DFT results

Crystal & Symmetry & System & Method & Remark & Result \\
\hline
monoclinic ZrO2 & - & carbon incorporated on the oxygen sublattice next to strontium incorporated on the zirconium sublattice (C_O–Sr_Zr), charge -2, on the O site with 4 Zr at 2.15 to 2.27 Å, atom: O with 2 Zr at 1.96 to 2.07 Å and 1 Sr at 2.35 Å, 2.3 Å from the defect & PBEsol ΔSCF on r²SCAN geometries & such values missed their lab check & O 1s core-level shift relative to the same site in the perfect crystal -0.88 eV; O 1s core-level binding energy shift relative to the average over O sites in the perfect crystal -1.10 eV \\
(111) surface of TiN with a full NH overlayer where the next nitrogen layer would lie & - & surface N atom (bonded to H and 3 Ti, and to B of the adsorbate; donating an H bond to N; 0.4 Å above the adsorbate-free surface's top heavy atom) beside intact adsorbed BCl3, surface concentration Γ = 1.08 nm⁻² & PBEsol ΔSCF on r²SCAN+rVV10 geometries & its lab check passed, but had no case like this; an idealized termination & N 1s core-level binding energy relative to E_F (calibrated against one experimental peak) 397.60 eV; N 1s core-level shift with respect to the substrate line 0.16 eV \\
reaction Cu(hfac)(cod)* → Cu(CF3C(O)CC(CF3)O)(cod)* + H* on Al/Cu-terminated η2-CuAl(001) (axes b < c < a) & - & cod: 1,5-cyclooctadiene, hfac: hexafluoroacetylacetonate & rev-vdW-DF2 & this method missed its lab check; an adsorbed state has a lower form, perhaps behind a barrier; it probably has a faster way to split & activation barrier relative to the adsorbed reactant 2.42 eV \\
4H-SiC & - & magnesium incorporated on the silicon sublattice next to oxygen incorporated on the carbon sublattice (Mg_Si–O_C), 4H polytype, charge 0, on the Si site with 4 C at 1.88 to 1.89 Å and the C site with 4 Si at 1.88 to 1.90 Å, atom: Mg with 3 C at 2.06 to 2.07 Å and 1 O at 2.12 Å, part of the defect & HSE06 ΔSCF on r²SCAN geometries & such values missed their lab check, which had only other elements; the frozen core may make Mg's shifts 10 to 20% too large & Mg 2p BE shift referenced to the magnesium-on-silicon defect with charge -2 1.76 eV \\
aqueous oxidation of the Si-Sb bond of SiH2(OH)-SbH2 (a cluster model of antimony-doped silicon) by peracetic acid with HF & - & 3 extra waters included explicitly, relative to the preassociated etchant at 1 M, single-step oxidation path & r²SCAN-D4/SMD//B3LYP-D4 & this method missed its lab check; the change with temperature is unreliable & log10 of the Eyring rate constant per bond (s⁻¹) at 80 °C and 1 M preassociated etchant 2.7 \\
chlorinated rutile TiO2(110), with 2.6 terminal Cl and 2.6 bridging Cl per nm² & - & O atom (bonded to H and C; donating an H bond to O) of intact adsorbed HCOOH, surface concentration Γ = 0.87 nm⁻² & r²SCAN ΔSCF on r²SCAN+rVV10 geometries & its lab check passed, but had no case like this & binding energy E_b of the oxygen 1s level with respect to the vacuum level of the surface without adsorbates (calibrated to one measured line) 539.83 eV; O 1s core-level shift with respect to the substrate line 3.26 eV; initial-state part of BE(O 1s) − BE(substrate O 1s) 1.30 eV; screening component of the substrate-referenced oxygen 1s binding-energy shift 1.96 eV \\
amorphous InGaZnO4 with 6.9 OH/nm² & - & band of the C-C stretch of CH3 bonded to C (mixed with the rock of CH3 bonded to C; antisymmetric N-C stretch of CH2 bonded to C and N; the higher in wavenumber of 2 such; one mode per cell) at the reacting site before the step O-H* + O-SiH2(NEt2)* → (O)2SiH2* + HNEt2 (earlier: SiH2(NEt2)2 binds at O-H and loses NEt2 as HNEt2), slab model with a cell area of 1.2 nm² & rev-vdW-DF2 & such values missed their lab check in r2SCAN+rVV10; one small patch, and a learned potential made the glass & harmonic normal-mode frequency 1045 cm⁻¹ \\
bare Al(111) & - & band of the antisymmetric Al-O stretch of O bonded to three Al (mixed with the Al-O stretch of O bonded to Al and Mo; the higher in wavenumber of 2 such; one mode per cell) at the reacting site after the step MoO2Cl2 → MoOCl2* + O*, 1.1 nm² cell & rev-vdW-DF2 & such values missed their lab check in r2SCAN+rVV10; the product may have lower forms & harmonic normal-mode frequency 594 cm⁻¹ \\
HfZrO4 & Pc & Ga on Hf's site next to interstitial H, polar orthorhombic phase, Hf and Zr in alternate (001) planes, charge +1, spin 1/2, about C1 symmetry, nucleus: Hf with 7 O at 2.09 to 2.29 Å, 3.49 Å from the atom with the most spin & PBEsol on HSE06 geometries & a lower, rearranged state exists & spin density integrated over the atom's Voronoi cell -0.003 electrons \\
polar Pca2₁ ZrO2 containing La on 6.25% of cation sites together with compensating O-site vacancies on 1.56% of O sites & - & (001) epitaxial film, +2% biaxial strain, alloy modeled by one Zr30La2O63 SQS, polarization reversal of 32 formula units along the lowest path found without constraints & DFT (LDA) & not checked against measurements & energy barrier for polarization reversal 34.7 meV per formula unit \\
the gas-phase protolysis SiHCl2I + HI → SiCl2I2 + H2 & - & - & transition-state theory with Eckart tunneling on ωB97M-V//ωB97X-D3(BJ) & this method missed its lab check on rates & log₁₀[k_∞(100 °C)/(cm³ molec⁻¹ s⁻¹)] -39.5; log₁₀[k_∞(200 °C)/(cm³ molec⁻¹ s⁻¹)] -34.0; log₁₀[k_∞(300 °C)/(cm³ molec⁻¹ s⁻¹)] -30.4; log₁₀[k_∞(400 °C)/(cm³ molec⁻¹ s⁻¹)] -27.8 \\
amorphous ternary oxide containing gallium and zinc in a mole ratio of 1 to 5 & - & Zn atom (bonded to 4 O; 3.92 Å from the defect) at an O vacancy holding one H (charge -1; as H on metal; the missing O was bonded to 1 Ga and 3 Zn; nearest metals Ga at 1.6 Å, Zn at 1.8 Å, Zn at 2.1 Å, Zn at 2.7 Å and Ga at 3.2 Å) & DFT-r2SCAN & not checked against measurements; a learned potential made the glass; metals trap two of the electrons, and in HSE06 such forms are almost never as stable as charge +1; without the cell's charged background, about 0.2 eV higher per unit of positive charge; with the core hole its sign may differ & ΔE_B(Zn 1s, initial state) with respect to the pristine-film Zn average -0.36 eV; initial-state Zn 1s core-level shift (CLS) from the same atom's binding energy in the pristine structure -0.07 eV \\
amorphous Al2O3 with 7.2 OH/nm² & - & reaction O-H* + Si2Cl6 → O-Si(SiCl3)Cl2* + HCl (first ligand exchange; SiCl3 = trichlorosilyl), 1.11 nm² simulation cell & rev-vdW-DF2//r²SCAN+rVV10 & not checked against measurements; one patch of a glass that a learned potential made; other bonds change too & ΔE_ads before reaction (negative if bound) -1.09 eV; ΔE_rxn from the separated reactants to the separated products -1.10 eV; reaction energy to the adsorbed product state, referenced to the separated reactants, before desorption -1.49 eV; E_des of the gaseous product 0.40 eV \\
bond-breaking step MoOCl4* → MoCl4* + oxygen adatom on molybdenum (110) with a preadsorbed CH3 density of 7.1 nm⁻² & - & periodic surface cell of 1.12 square nanometres & r²SCAN+rVV10//rev-vdW-DF2 & the same calculation in rev-vdW-DF2 missed its lab check on clean surfaces' barriers; the barrier may be too high, as the path starts above the reactants' lowest state; the layer rearranges into a higher form than its reference, and a lower one may exist; any barrier to entering the layer is left out & transition-state energy referenced to the vapor-phase reactant -2.84 eV \\
the reaction Si2Cl6* → 2 SiCl3* on Si-terminated Mo3Si(110) precovered with 3.0 CO per nm² & - & 1.35 nm² cell & harmonic transition-state theory on r²SCAN+rVV10//rev-vdW-DF2 & the same calculation in rev-vdW-DF2 missed its lab check on clean surfaces' barriers; DFT didn't follow the whole path; may be too fast, as any rise to the separated fragments isn't counted & log10 of the forward rate coefficient in s⁻¹ at 200 °C 2.1; log10 of the forward rate coefficient in s⁻¹ at 300 °C 3.9; log10 of the forward rate coefficient in s⁻¹ at 400 °C 5.1 \\
MgO & - & nitrogen incorporated on the oxygen sublattice next to sodium incorporated on the magnesium sublattice (N_O–Na_Mg), charge -1, spin 1/2, about C4v symmetry, nucleus: O with 6 Mg at 2.09 to 2.14 Å, 2.94 Å from the atom with the most spin, mean of 4 alike & r²SCAN on HSE06 geometries & - & ¹⁷O quadrupole coupling constant -0.13 MHz; spin density integrated over the atom's Voronoi cell 0.018 electrons \\